First-principles data

Crystal; Symmetry; Case; Theory; Result
CoPd4Cu3; Im-3m; -; r²SCAN; "largest atomic moment 2.32 μB; magnetisation 0.31 T; size of the spin polarisation at Fermi level 59 %; lead of parallel spins over the best other order 45 meV per magnetic atom"
LiTaNb2N4; Pbcn; -; G0W0 from HSE06 with spin-orbit coupling; "inversion energy by G0W0 (negative if inverted) 0.53 eV; margin of the class by G0W0 0.53 eV; lasting inversion energy by G0W0 0.53 eV"
zirconium ruthenium phosphide ZrRuP2; Immm; -; r2SCAN+rVV10; volume 15.6 Å³/atom
bismuth vanadium oxide BiV3O6; Pna21; -; r2SCAN+U+rVV10; "density 6.47 g/cm³; energy above competing phases 82 meV/atom"
cesium bismuth telluride Cs3BiTe3; P213; -; r2SCAN+rVV10; "shear modulus 5 GPa; Young's modulus 12 GPa"
zinc zirconium nitride ZnZrN2; P63mc; (21-30) slab; r²SCAN; surface energy 1.50 J/m2
CrKTeSe; F-43m; -; HSE; calculated band gap 0.81 eV
hafnium vanadium ruthenium germanide Hf3VRu8Ge4; Pm-3m; -; GGA-PBEsol; "density 12.14 g/cm³; energy above competing phases 8 meV/atom; states at Fermi level 0.25 per eV per atom"
silver iron zirconium oxide Ag2Fe2ZrO5; P63/mmc; -; r2SCAN+U; volume 13.1 Å³/atom
BiScIrO6; Pna21; -; r2SCAN+rVV10; volume 12.4 Å³/atom
copper carbide CuC; Cmcm; -; r2SCAN+rVV10; magnetic moment 0.00 μB/atom
BaLaTaVO6; P1; -; r²SCAN; "largest atomic moment 2.00 μB; magnetisation 0.00 T; lead of parallel spins over the best other order -40 meV per magnetic atom"
CrNCl; Pmmn; -; r2SCAN+rVV10; volume 15.6 Å³/atom
bismuth gallium oxide BiGaO3; Amm2; -; r²SCAN; magnetic moment 0.00 μB/atom
indium rhodium titanium oxide InRhTiO5; P21/c; -; r²SCAN; magnetic moment 0.00 μB/atom
nickel scandium oxide NiSc3O6; R-3; -; r2SCAN+U; "largest atomic moment 1.65 μB; magnetisation 0.10 T; lead of parallel spins over the best other order 2 meV per magnetic atom"
Mn4TiTc3O12; R3c; -; r2SCAN+U; "shear modulus 83 GPa; Young's modulus 219 GPa"
spinel MgY2S4; -; -; HSEsol; formation energy -2.14 eV/atom
sodium ruthenium oxide Na4RuO4; I4/m; u: 4.5, j: 0.4, double counting: following, bands: pbesol, kelvin: 600; PBEsol+DMFT at 600 K with U = 4.5 eV and J = 0.4 eV, paramagnetic; "paramagnet's gap by DMFT 0.0 eV; paramagnet's largest lasting local moment along one axis by DMFT 1.44 μB; largest instantaneous local moment along one axis by DMFT 1.94 μB"
ordered Ga0.5Al0.5V2O4; I-4m2; -; r2SCAN+U; "density 4.94 g/cm³; energy above competing phases -4 meV/atom"
MnPbGeO4; Pnma; -; r2SCAN+U+rVV10; magnetic moment 0.00 μB/atom
PtSnS2; P1; -; r2SCAN+rVV10; volume 19.8 Å³/atom
MoCs8As14S4; C2; start: HSE06; GW (G0W0 from HSE06); calculated band gap 1.52 eV
titanium vanadium gallium antimonide Ti2V10Ga3Sb; Pmmm; -; r²SCAN; volume 14.8 Å³/atom
chromium oxide Cr3O8; C2/m; -; r2SCAN+U+rVV10; "largest atomic moment 1.63 μB; magnetisation 0.00 T; lead of parallel spins over the best other order -2 meV per magnetic atom"
FeRuO4; Pnc2; -; r²SCAN; formation energy -1.33 eV/atom
Sc2IrO5; P1; -; r²SCAN; volume 11.4 Å³/atom
copper gallium oxide CuGaO; C2/m; -; r²SCAN; formation energy -1.15 eV/atom
niobium nitride Nb2N3; Immm; -; r²SCAN; "shear modulus 109.9 GPa; Young's modulus 289 GPa"
neodymium thulium osmium telluride NdTm4OsTe4; Cm; -; r2SCAN+rVV10; "density 8.83 g/cm³; energy above competing phases 51 meV/atom; states at Fermi level 0.26 per eV per atom"
MnSr3SbF5; P63mc; -; r2SCAN+U; bulk modulus 57 GPa
Sc-Re compound Sc2Re; Fd-3m; -; r²SCAN; volume 20.0 Å³/atom